{"formula": "stack of MoS2, WS2 and WS2 (bottom to top) in AbA CaC BcB stacking", "case": "site order bottom to top, uppercase = anion, coherently strained layers", "xc": "optB86b-vdW", "remark": "not checked against measurements; this method probably binds layers somewhat too strongly", "layer-layer binding energy per vdW interface [meV/Å²]": 25.03}
{"formula": "aqueous Ga-O scission with HCl as the etching species (Ga(OH)F(H2O)-OGa(OH)2(H2O) cluster for Ga2O3)", "case": "3 extra explicit H2O, [preassociated etchant] = 1 M, via initial coordination of the entering group to the metal", "xc": "ωB97M-V/SMD//B3LYP-D4", "remark": "this method missed its lab check; includes the metal's uptake of water; the metal may hold too few waters; forms with a further bridge, which can be much lower, were left out", "electronic energy of the pre-reaction complex with respect to the separated reactants [kJ/mol]": -135.6, "electronic energy of the first transition state (Ga-Cl bond formation) relative to the separated reactants [kJ/mol]": -105.4, "INT electronic energy vs. separated reactants (non-water ligand added to metal, target bond unbroken) [kJ/mol]": -134.7, "second-step (Ga–O bond scission) transition-state electronic energy relative to the reactants at infinite separation [kJ/mol]": -104.6}
{"formula": "heavily selenium-doped BAs (F-43m, 2.3×10²¹ dopant atoms/cm³ on 6.25% of the arsenic sites)", "case": "periodically repeated neutral dopants, lattice constants fixed at the undoped r2SCAN values, no SOC", "xc": "DFT (r2SCAN)", "remark": "the same calculation in HSE06 missed its lab check", "theoretical dopant-induced band-gap change ΔEg between host-derived band edges [eV]": -0.016}
{"formula": "reaction Ru(CH2CHCH2)2(cod)* → Ru(CH2CHCH2)2* + cod* on Ru(0001) precovered with 7.5 NH per nm²", "case": "1.59 nm² cell, cod: 1,5-cyclooctadiene", "xc": "RPBE//rev-vdW-DF2", "remark": "the layer has a lower arrangement that the search missed; it binds differently on the clean surface; the clean surface's value is doubtful", "transition-state energy relative to that on the clean surface, both referenced to the gas phase [eV]": 0.21}
{"formula": "centrosymmetric tetragonal P42/nmc HfO2 with S on 3.12% of the anion positions", "case": "unstrained Hf32O62S2 supercell", "xc": "DFT-PBEsol", "remark": "not checked against measurements; the tetragonal cell is distorted, and is tetragonal only on average", "direction-averaged optical permittivity": 5.33}
{"formula": "bare Au(111)", "case": "ordered monolayer of the amine C10H6F17N (R-NH2 → RNH2*, R = 1H,1H,2H,2H-perfluorodecyl), 3.43 molecules per nm², 1 per cell", "xc": "rev-vdW-DF2", "remark": "this kind of calculation missed its lab check; without the herringbone reconstruction", "monolayer thickness (top atom of the uncoated surface to top atom of the molecules, excluding H) [Å]": 13.4}
{"formula": "reaction MoCp2Cl2(g) + 5/3 O2(g) → Mo(s) + 4/3 CpH(g) + 10/3 CO(g) + 2 HCl(g)", "xc": "ωB97M(2) with measured sublimation enthalpies", "remark": "the same calculation in ωB97M-V missed its lab check", "ΔHr at 298 K [eV]": -3.40}
{"formula": "parallel bilayer of GaSe-type AlSe on ZrS2 in AbC CaaC stacking", "case": "site order bottom to top, uppercase = anion, coherently strained layers", "xc": "rev-vdW-DF2", "remark": "not checked against measurements", "potential step ΔV (upper minus lower vacuum) [mV]": 178.4}
{"formula": "near-interface oxygen vacancy in the a-HfO2/a-InGaZnO4 stack with 2 Al substituted for 2 Hf next to the vacancy", "case": "5.7 Å into the a-HfO2 from interface 1", "xc": "HISS", "remark": "one site in one model; the defect moves or rebonds away from this site; includes a wider rearrangement of the stack; involves a charge at which the stack's own anions bond to each other; the same calculation in HSE06 missed its lab check", "defect level (+4/+3) above EV of a-InGaZnO4 [eV]": 1.92}
{"formula": "H-terminated Ge(111) (one H per surface Ge atom)", "case": "etch step (*Ge)GeH2F + H2O(g) → *GeH + GeH2F(OH)(g) (H2O breaking the last Ge-Ge back bond), 1.25 nm² supercell", "xc": "RPBE//r2SCAN+rVV10", "remark": "r2SCAN+rVV10 missed its lab check on barriers", "activation energy Ea with respect to the adsorbed reactant state [eV]": 1.41, "saddle-point energy relative to the separated-reactant asymptote [eV]": 1.47, "E(TS) − E(adsorbed products) [eV]": 1.26, "ΔE_overall (maximum of later-state minus earlier-state energy, incl. desorption) [eV]": 1.47}
{"formula": "iPrOH adsorbed on fluorinated bixbyite In2O3(111), with 3.4 bridging F per nm²", "case": "molecular adsorption, coverage 0.56 nm⁻²", "xc": "r2SCAN+rVV10", "shortest interfacial O-In bond, adsorbate O to substrate In [Å]": 2.24, "d_min(H···F) for O-H···F hydrogen bonds donated by the adsorbate [Å]": 1.59, "maximum adsorption-induced O–H bond length change [Å]": 0.033, "maximum adsorption-induced C–O bond length change [Å]": 0.031}
{"formula": "free-standing rhombohedral (R3) HfO2(111) slab with 5 cation layers", "case": "indexed to 5.1 Å × 5.1 Å × 5.1 Å, 1 HF on each surface per 44 Å² of cell area, surfaces labelled according to the as-cut polarization", "xc": "one-shot HSE06 on r2SCAN+rVV10 orbitals and geometries", "remark": "not checked against measurements", "E(parent bulk) − E(monoclinic P21/c bulk) [meV per cation]": 211.0}
{"formula": "RhSi (rhodium silicide)", "sg": "Pnma", "case": "Ti diffusion by exchange with a vacancy, Rh-site species + V_Rh pair, cell setting with b < a < c", "xc": "RPBE on r2SCAN geometries", "remark": "not checked against measurements", "vacancy–solute binding energy, positive for attraction [eV]": 0.28}
{"formula": "PH3 on the pristine TiO2-terminated (001) surface of tetragonal SrTiO3", "case": "molecular adsorption, coverage 0.83 nm⁻²", "xc": "r2SCAN+rVV10", "remark": "the real surface's reconstruction is left out", "E_def(surface) [eV]": 0.08, "molecular deformation energy on adsorption [eV]": 0.05, "interaction energy between the distorted adsorbate and distorted surface [eV]": -0.81, "nonlocal vdW term of the adsorption energy [eV]": -0.16, "adsorption-induced change in zero-point energy [eV]": 0.08, "maximum harmonic frequency of the adsorbate [1/cm]": 2467}
{"formula": "TiC", "sg": "Fm-3m", "case": "dissolved Y, rich limits set by the pure elements or spontaneous vacancies, ignoring other compounds", "xc": "DFT (r2SCAN)", "remark": "this method missed its lab check; this route is in doubt", "equilibrium activation energy for diffusion by the Ti vacancy mechanism, relative to its most stable site (Ti-rich limit) [eV]": 9.56, "activation energy for Ti-vacancy-mediated diffusion at equilibrium under C-rich conditions, referenced to the most stable site [eV]": 8.76}
{"formula": "a-In–Ga–Zn–O with cation ratio In:Ga:Zn = 5:1:6", "case": "Zn atom (bonded to 4 O at 1.93 to 2.03 Å), quenched sample no. 7, free of defects", "xc": "HSE06 on r2SCAN geometries", "remark": "such values missed their lab check; a learned potential made the glass", "⁶⁷Zn NQCC (C_Q) [MHz]": 22.8}